Relaxed structures from a DFT study of Mg on Zn's site at the S core of the 30° Shockley partial in ZnS (F-43m)

They can include metastable forms and reference structures, such as a clean host or a free molecule. Learned potentials proposed many of the starting structures, and made any amorphous part.

The defect in the dipole's cell (MgS288Zn287, charge +3, net moment 1 μB), relaxed in r2SCAN:
576
Lattice="20.4859 -18.6917 0.9476 19.2474 18.6917 -1.1336 0 0 15.2456" pbc="T T T"
Zn 12.675 9.697 -0.457
Zn 25.892 9.738 -0.531
S 12.694 12.046 -0.458
S 25.883 12.056 -0.492
S 14.911 5.807 -0.395
S 21.547 5.826 -0.361
Zn 17.118 6.587 -0.359
Zn 23.729 6.625 -0.423
S 17.099 8.922 -0.395
S 23.706 8.947 -0.443
Zn 19.301 9.707 -0.392
S 19.312 12.042 -0.375
Zn 14.912 12.807 -0.386
Zn 21.51 12.831 -0.405
Zn 21.612 3.501 -0.275
S 21.556 15.166 -0.34
Zn 17.18 15.939 -0.298
S 24.017 -0.402 -0.069
Zn 19.595 0.384 -0.089
Zn 26.149 0.439 -0.103
S 22.005 -3.503 0.097
Zn 17.565 -2.732 0.091
Zn 24.201 -2.74 0.117
S 15.374 -3.509 0.167
S 28.752 -3.441 0.219
Zn 28.738 -5.823 0.309
Zn 10.971 -2.772 0.336
S 13.252 -6.624 0.362
Zn 8.831 -5.879 0.539
Zn 30.992 -2.772 0.541
S 8.804 -3.562 0.609
S 35.446 -3.54 0.629
Zn 4.506 -2.734 0.741
S 31.183 -0.397 0.81
S 37.788 -0.412 0.765
Zn 35.614 0.384 0.806
S 4.634 -0.398 0.858
Zn 2.448 0.407 0.913
S 35.755 2.713 0.984
Zn 4.823 3.522 1.094
Zn 31.471 3.606 1.114
S 31.447 5.905 1.182
Zn 7.125 6.617 1.242
Zn 29.256 0.631 1.318
S 29.256 2.876 1.349
S 9.477 2.633 1.397
S 11.589 5.815 1.424
Zn 27.017 6.679 1.355
S 27.008 8.988 1.366
Zn 24.793 12.839 1.426
Zn 11.652 3.479 1.506
S 24.848 5.853 1.481
Zn 13.799 6.589 1.501
Zn 20.433 6.604 1.543
S 13.787 8.929 1.458
S 20.408 8.934 1.512
Zn 15.996 9.7 1.508
Zn 22.6 9.724 1.469
S 16.013 12.04 1.52
S 22.602 12.053 1.494
Zn 18.22 12.821 1.535
S 16.109 2.711 1.614
S 22.725 2.713 1.64
Zn 18.308 3.49 1.638
Zn 24.88 3.537 1.558
S 18.238 5.819 1.554
S 18.272 15.16 1.599
Zn 20.477 15.96 1.578
S 14.081 -0.397 1.835
S 20.703 -0.403 1.832
S 27.324 -0.382 1.827
Zn 9.789 0.328 1.777
Zn 16.277 0.387 1.8
Zn 22.879 0.39 1.815
S 23.095 -15.953 2.029
S 18.671 -3.504 2.006
S 25.358 -3.487 2.038
Zn 20.867 -2.734 1.986
Zn 18.714 -15.176 2.061
S 18.771 -12.846 2.129
S 25.389 -12.833 2.113
Zn 20.975 -12.057 2.102
S 20.994 -9.721 2.12
Zn 23.198 -8.945 2.126
S 23.191 -6.603 2.09
Zn 18.748 -5.838 2.091
Zn 25.394 -5.839 2.128
Zn 14.25 -2.723 2.056
Zn 27.568 -2.749 2.088
Zn 14.408 -12.025 2.216
S 27.627 -9.726 2.192
Zn 16.586 -8.937 2.168
S 16.548 -6.607 2.152
S 29.852 -6.604 2.233
S 12.084 -3.538 2.228
S 14.382 -9.704 2.258
Zn 29.84 -8.967 2.284
Zn 12.136 -5.861 2.269
Zn 9.963 -8.948 2.385
S 9.944 -6.631 2.428
Zn 32.077 -5.875 2.391
S 32.114 -3.515 2.45
Zn 34.355 -2.767 2.537
Zn 7.746 -2.725 2.546
S 5.566 -3.526 2.635
S 34.49 -0.42 2.7
Zn 32.358 0.43 2.738
Zn 38.903 0.391 2.675
S 1.357 -0.393 2.818
S 7.811 -0.41 2.762
Zn 5.687 0.456 2.768
Zn 34.7 3.526 2.897
S 32.487 2.74 3.001
S 5.958 2.769 2.999
Zn 8.21 3.516 3.142
Zn 30.349 6.68 3.101
S 8.228 5.849 3.17
S 28.143 5.928 3.249
Zn 28.117 3.638 3.266
Zn 10.455 6.584 3.312
S 10.461 8.937 3.261
Zn 25.894 9.747 3.282
S 25.89 12.068 3.321
S 12.806 2.714 3.444
S 14.921 5.826 3.422
Zn 23.728 6.628 3.389
S 17.104 8.931 3.418
S 23.709 8.951 3.37
Zn 12.675 9.698 3.357
Zn 19.305 9.713 3.42
S 12.694 12.047 3.355
S 19.315 12.047 3.437
Zn 14.913 12.808 3.425
Zn 21.512 12.839 3.407
S 26.005 2.746 3.467
Zn 15.004 3.5 3.511
Zn 21.607 3.5 3.537
S 21.547 5.826 3.452
Zn 17.127 6.598 3.455
S 21.558 15.174 3.476
Zn 17.18 15.94 3.51
S 19.424 2.708 3.559
S 17.377 -0.399 3.733
S 24.016 -0.403 3.731
Zn 19.573 0.382 3.718
Zn 26.149 0.44 3.703
S 10.917 -0.424 3.807
Zn 13.046 0.413 3.766
Zn 21.999 -15.168 3.938
S 22.004 -3.505 3.897
Zn 17.548 -2.727 3.898
Zn 24.201 -2.741 3.923
S 19.793 -15.967 3.96
S 22.073 -12.833 4.003
Zn 17.687 -12.057 4.039
Zn 24.283 -12.054 4.019
S 24.31 -9.712 4.035
Zn 19.89 -8.948 4.024
S 19.866 -6.613 3.992
S 26.528 -6.586 4.045
Zn 22.066 -5.843 3.987
S 15.35 -3.496 3.974
S 28.753 -3.439 4.031
S 15.482 -12.843 4.103
S 17.688 -9.727 4.061
Zn 26.518 -8.94 4.087
Zn 15.435 -5.831 4.054
Zn 28.739 -5.821 4.12
Zn 10.978 -2.719 4.125
Zn 13.277 -8.923 4.17
S 13.236 -6.592 4.184
S 11.079 -9.7 4.278
Zn 8.839 -5.87 4.346
S 8.831 -3.548 4.418
S 35.447 -3.54 4.44
Zn 30.993 -2.771 4.353
Zn 4.504 -2.71 4.553
S 31.184 -0.396 4.622
S 37.787 -0.411 4.569
Zn 35.614 0.386 4.614
S 4.635 -0.372 4.685
Zn 2.446 0.41 4.739
Zn 8.949 0.414 4.711
S 35.753 2.716 4.793
Zn 4.828 3.532 4.902
Zn 31.47 3.601 4.923
S 31.448 5.898 4.989
Zn 29.254 0.627 5.128
S 9.302 2.708 5.062
Zn 7.107 6.637 5.06
S 29.255 2.873 5.158
S 11.56 5.767 5.239
Zn 27.02 6.682 5.165
S 27.013 8.992 5.176
Zn 24.796 12.85 5.235
Zn 11.556 3.41 5.267
S 24.851 5.855 5.291
Zn 13.772 6.564 5.312
S 13.775 8.909 5.271
S 20.408 8.935 5.324
Zn 15.985 9.689 5.319
Zn 22.6 9.728 5.28
S 16.006 12.031 5.331
S 22.605 12.058 5.306
Zn 18.213 12.816 5.346
S 16.112 2.701 5.438
S 22.731 2.714 5.448
Zn 24.885 3.539 5.368
S 18.236 5.816 5.368
Zn 20.432 6.605 5.356
S 18.262 15.155 5.41
Zn 20.464 15.957 5.387
Zn 18.312 3.487 5.457
S 20.719 -0.405 5.623
S 27.32 -0.383 5.636
Zn 16.286 0.377 5.643
Zn 22.891 0.391 5.618
S 14.078 -0.405 5.734
S 23.099 -15.948 5.838
S 18.682 -3.511 5.796
S 25.356 -3.486 5.849
Zn 20.875 -2.736 5.788
Zn 18.712 -15.174 5.87
S 18.769 -12.843 5.938
S 25.381 -12.825 5.932
Zn 20.975 -12.054 5.911
S 20.992 -9.718 5.93
Zn 23.197 -8.944 5.937
S 16.558 -6.621 5.942
S 23.188 -6.601 5.9
Zn 18.755 -5.845 5.892
Zn 25.392 -5.839 5.94
Zn 14.263 -2.734 5.89
Zn 27.566 -2.749 5.899
Zn 14.412 -12.042 6.016
S 14.393 -9.725 6.045
S 27.623 -9.711 6.006
Zn 16.593 -8.949 5.97
S 29.852 -6.599 6.046
Zn 29.838 -8.96 6.098
Zn 12.126 -5.808 6.094
S 12.05 -3.448 6.092
Zn 9.97 -8.944 6.196
S 9.95 -6.623 6.24
Zn 32.077 -5.873 6.203
S 32.116 -3.514 6.262
Zn 7.782 -2.763 6.35
Zn 34.357 -2.766 6.348
S 5.582 -3.508 6.446
S 34.495 -0.419 6.511
Zn 32.361 0.429 6.55
Zn 38.884 0.395 6.484
S 1.331 -0.395 6.624
S 7.93 -0.421 6.582
Zn 5.729 0.415 6.601
Zn 34.7 3.525 6.709
S 5.933 2.742 6.814
S 32.486 2.739 6.813
Zn 8.149 3.53 6.91
Zn 30.348 6.665 6.909
S 8.212 5.856 6.979
Zn 28.117 3.633 7.077
S 28.14 5.922 7.059
Zn 10.442 6.579 7.118
S 10.457 8.931 7.07
Zn 25.893 9.739 7.091
S 25.884 12.06 7.131
S 12.723 2.628 7.243
S 14.895 5.788 7.232
Zn 23.731 6.627 7.199
S 17.091 8.914 7.228
S 23.706 8.949 7.18
Zn 12.67 9.693 7.167
Zn 19.294 9.703 7.23
S 12.692 12.043 7.166
S 19.307 12.039 7.248
Zn 14.91 12.805 7.237
Zn 21.504 12.832 7.217
S 26.004 2.744 7.278
Zn 14.954 3.457 7.313
Zn 21.622 3.505 7.347
S 21.55 5.829 7.262
Zn 17.105 6.578 7.264
S 21.545 15.167 7.283
Zn 17.179 15.939 7.323
S 19.443 2.709 7.368
S 17.455 -0.412 7.523
S 24.014 -0.403 7.543
Zn 19.631 0.385 7.519
Zn 26.147 0.438 7.514
Zn 21.997 -15.163 7.744
S 22.002 -3.503 7.708
Zn 17.589 -2.742 7.701
Zn 24.199 -2.74 7.735
Zn 13.143 0.398 7.714
S 19.789 -15.963 7.769
S 22.067 -12.83 7.816
Zn 24.276 -12.047 7.835
S 24.306 -9.707 7.849
Zn 19.887 -8.948 7.837
S 19.862 -6.612 7.804
Zn 22.063 -5.842 7.799
S 15.405 -3.54 7.759
S 28.751 -3.438 7.843
S 15.48 -12.843 7.915
Zn 17.686 -12.057 7.851
S 17.685 -9.726 7.874
Zn 26.515 -8.938 7.905
S 13.266 -6.655 7.943
S 26.525 -6.584 7.859
Zn 15.459 -5.872 7.854
Zn 28.738 -5.82 7.934
Zn 13.289 -8.976 7.956
S 11.08 -9.717 8.084
Zn 11.018 -2.911 8.108
Zn 8.837 -5.904 8.164
S 8.825 -3.577 8.246
Zn 30.992 -2.772 8.165
S 35.445 -3.542 8.252
Zn 4.487 -2.721 8.361
S 31.184 -0.397 8.434
S 37.79 -0.411 8.387
Zn 35.616 0.385 8.429
S 4.594 -0.383 8.477
Zn 2.414 0.413 8.534
Zn 8.864 0.452 8.509
S 35.752 2.715 8.606
Zn 4.815 3.53 8.716
Zn 31.47 3.599 8.736
S 9.289 2.715 8.808
S 31.446 5.896 8.803
S 10.978 -0.578 8.853
Zn 29.254 0.625 8.939
Zn 7.104 6.626 8.885
S 29.254 2.871 8.971
S 11.554 5.764 9.043
Zn 27.017 6.67 8.977
S 27.005 8.978 8.986
Zn 24.786 12.828 9.047
Zn 11.556 3.416 9.089
S 24.847 5.851 9.102
Zn 13.768 6.56 9.124
S 13.773 8.905 9.08
S 20.404 8.933 9.134
Zn 15.983 9.686 9.13
Zn 22.596 9.72 9.091
S 16.005 12.028 9.142
S 22.595 12.049 9.116
S 16.13 2.701 9.229
Zn 24.886 3.535 9.181
S 18.237 5.821 9.176
Zn 20.433 6.605 9.165
Zn 18.212 12.815 9.157
S 18.263 15.155 9.223
Zn 20.467 15.957 9.201
S 22.732 2.714 9.263
Zn 18.326 3.497 9.258
S 27.319 -0.383 9.448
Zn 16.446 0.396 9.441
Zn 22.896 0.391 9.436
S 14.304 -0.469 9.505
S 20.724 -0.402 9.451
S 23.087 -15.948 9.649
S 18.688 -3.51 9.621
Zn 20.881 -2.734 9.605
Zn 18.71 -15.174 9.682
S 25.376 -12.828 9.744
Zn 20.973 -12.054 9.726
S 20.989 -9.718 9.744
S 23.185 -6.601 9.714
Zn 18.755 -5.845 9.71
S 25.354 -3.486 9.661
Zn 14.361 -2.807 9.691
Zn 27.564 -2.75 9.711
S 18.767 -12.842 9.752
Zn 14.411 -12.044 9.832
S 27.621 -9.72 9.821
Zn 16.589 -8.953 9.787
Zn 23.195 -8.944 9.753
S 16.557 -6.623 9.766
Zn 25.39 -5.839 9.754
S 14.387 -9.726 9.865
Zn 29.836 -8.967 9.911
S 29.85 -6.604 9.857
Zn 12.183 -6.023 9.894
S 12.226 -3.713 9.872
Zn 9.964 -8.983 10.007
S 9.957 -6.668 10.045
Zn 32.075 -5.876 10.014
S 32.114 -3.517 10.074
Zn 7.732 -2.775 10.156
Zn 34.354 -2.768 10.16
S 5.55 -3.535 10.253
S 7.734 -0.436 10.294
S 34.492 -0.42 10.323
Zn 38.895 0.391 10.303
Zn 5.605 0.439 10.415
Zn 32.359 0.428 10.362
S 1.351 -0.395 10.45
Zn 34.7 3.525 10.522
S 5.924 2.746 10.627
S 32.486 2.739 10.626
Zn 8.169 3.494 10.713
Zn 30.348 6.662 10.726
S 8.217 5.825 10.796
Zn 28.118 3.631 10.89
S 28.14 5.92 10.872
Zn 10.444 6.568 10.933
S 10.455 8.922 10.881
Zn 25.894 9.739 10.904
S 25.892 12.06 10.938
S 11.071 -0.611 10.971
S 12.793 2.662 11.01
S 14.909 5.807 11.039
Zn 23.731 6.627 11.011
S 17.095 8.922 11.039
S 23.707 8.949 10.991
Zn 12.669 9.688 10.979
Zn 19.297 9.706 11.042
S 12.691 12.039 10.976
Zn 14.909 12.802 11.048
Zn 21.504 12.829 11.03
S 26.005 2.743 11.092
Zn 14.998 3.482 11.112
S 21.549 5.829 11.073
Zn 17.117 6.589 11.076
S 19.307 12.041 11.06
S 21.546 15.165 11.098
Zn 17.177 15.937 11.135
S 19.438 2.711 11.18
Zn 21.618 3.505 11.16
Zn 13.196 0.394 11.333
Zn 26.15 0.437 11.328
S 17.459 -0.406 11.385
S 24.017 -0.403 11.36
Zn 19.635 0.389 11.356
S 22.003 -3.502 11.525
Zn 17.602 -2.737 11.532
Zn 24.201 -2.74 11.549
S 19.786 -15.966 11.582
Zn 21.991 -15.166 11.558
S 22.068 -12.832 11.63
S 19.862 -6.612 11.62
Zn 22.062 -5.842 11.613
S 15.421 -3.538 11.619
S 15.478 -12.844 11.731
Zn 17.684 -12.057 11.665
Zn 24.279 -12.055 11.655
S 17.682 -9.727 11.691
S 24.306 -9.713 11.663
Zn 19.885 -8.947 11.651
Zn 26.517 -8.946 11.722
S 26.525 -6.591 11.672
Zn 15.463 -5.87 11.685
Zn 28.736 -5.823 11.745
S 28.75 -3.441 11.654
Zn 11.064 -2.948 11.704
Zn 13.294 -8.992 11.798
S 13.278 -6.675 11.817
S 11.079 -9.72 11.904
Zn 8.849 -5.904 11.961
S 8.862 -3.577 12
Zn 30.991 -2.773 11.976
S 35.444 -3.544 12.063
Zn 8.966 0.369 12.07
Zn 4.492 -2.736 12.179
S 31.183 -0.397 12.246
S 37.786 -0.413 12.197
Zn 35.613 0.386 12.24
S 4.621 -0.402 12.336
Zn 2.431 0.407 12.378
S 35.751 2.716 12.419
S 9.398 2.602 12.531
Zn 4.813 3.518 12.536
Zn 31.47 3.599 12.549
S 31.447 5.896 12.618
Zn 7.124 6.6 12.715
Zn 29.254 0.626 12.754
S 29.254 2.871 12.784
S 11.564 5.757 12.849
Zn 27.019 6.677 12.788
S 27.01 8.986 12.799
Zn 11.624 3.402 12.877
S 24.849 5.853 12.914
Zn 13.774 6.561 12.935
S 13.775 8.906 12.891
S 20.406 8.933 12.946
Zn 15.985 9.687 12.943
Zn 22.599 9.722 12.903
S 22.603 12.052 12.926
Zn 24.796 12.832 12.858
S 16.112 2.703 13.045
Zn 24.885 3.538 12.993
S 18.237 5.817 12.987
Zn 20.432 6.603 12.977
S 16.005 12.029 12.954
Zn 18.212 12.814 12.97
S 18.262 15.153 13.034
Zn 20.465 15.951 13.015
S 22.731 2.715 13.074
Zn 18.313 3.488 13.072
S 14.112 -0.421 13.292
S 20.729 -0.403 13.276
S 27.32 -0.384 13.263
Zn 16.31 0.384 13.254
Zn 22.899 0.393 13.254
S 18.693 -3.511 13.448
Zn 20.884 -2.734 13.424
S 23.085 -15.954 13.459
Zn 18.711 -15.174 13.496
Zn 20.971 -12.054 13.538
S 23.185 -6.601 13.526
Zn 18.757 -5.844 13.528
S 25.354 -3.486 13.474
Zn 14.284 -2.757 13.494
Zn 27.565 -2.75 13.523
S 18.766 -12.843 13.565
S 25.385 -12.84 13.561
S 20.988 -9.718 13.556
S 27.626 -9.739 13.633
Zn 16.592 -8.95 13.606
Zn 23.193 -8.943 13.563
S 16.561 -6.622 13.594
Zn 25.39 -5.839 13.564
Zn 14.412 -12.048 13.652
S 14.394 -9.733 13.698
Zn 29.836 -8.97 13.72
S 29.85 -6.607 13.666
Zn 12.148 -5.882 13.704
S 12.108 -3.551 13.661
Zn 9.967 -8.953 13.82
Zn 32.075 -5.877 13.824
S 9.949 -6.634 13.863
S 32.114 -3.517 13.884
Zn 7.785 -2.779 13.934
Zn 34.354 -2.768 13.971
S 7.975 -0.484 13.966
S 5.584 -3.529 14.059
S 34.493 -0.42 14.134
Zn 38.885 0.393 14.113
Zn 5.78 0.377 14.24
Zn 32.36 0.429 14.174
S 1.334 -0.401 14.261
Zn 34.7 3.526 14.337
S 5.906 2.691 14.433
S 32.487 2.74 14.439
Zn 30.348 6.675 14.536
Mg 8.271 3.316 14.595
S 8.251 5.795 14.615
Zn 28.117 3.636 14.702
S 28.14 5.926 14.684
Zn 10.455 6.58 14.74
S 10.463 8.931 14.69
S 12.758 2.687 14.851
S 26.004 2.745 14.904
Zn 14.972 3.474 14.932
S 19.43 2.709 14.991
Zn 12.936 0.375 15.148
S 10.782 -0.521 15.169
S 17.408 -0.403 15.171
S 19.79 -15.966 15.393
Zn 21.998 -15.168 15.373
S 22.069 -12.834 15.439
S 19.864 -6.612 15.437
Zn 22.064 -5.842 15.426
S 15.48 -12.842 15.55
Zn 17.685 -12.056 15.479
Zn 24.278 -12.052 15.459
S 17.685 -9.725 15.508
S 24.308 -9.711 15.47
Zn 19.887 -8.947 15.465
Zn 26.519 -8.945 15.524
S 26.527 -6.59 15.479
Zn 15.444 -5.842 15.492
Zn 13.283 -8.948 15.601
S 11.078 -9.707 15.714
